The ligand transfer Cl* + Hdmae → dmae* + HCl (dmae = 2-dimethylaminoethoxide), which hands dmae to a top Cu atom (originally bonded to 3 Cl) on CuCl(110) (1.60 nm² cell) was studied in r²SCAN+rVV10 (remark: the product has a lower form; the whole slab distorted, so it may not be the real surface), where its equilibrium length of the newly formed N-Cu bond in the optimized product structure equals 2.00 Å.